Simulation summary

With a mean-field microkinetic model on rev-vdW-DF2 (worse than guessing on published processes), we obtain for thermal ALD of NiAl on Al-terminated NiAl(100) from Ni(CH2CHCH2)Cp, then Al(N(CH3)2)3, then H2 (doses: 10 Pa for 2 s then 100 Pa for 10 s then 100 Pa for 10 s, with 5 s purges) (remark: this model missed its lab check; growth from the precursor alone may be false; the precursor already loosens a ligand as it lands; the model has no sink for the precursor's carbon, so any that stays limits growth; by-products leave only because the model's crowding weakens their binding; self-limited growth, with solid C favoured) a net growth per cycle (GPC) of Al at 300 °C of 0.82 atoms/nm² and a net growth per cycle (GPC) of Ni at 300 °C of 0.82 atoms/nm².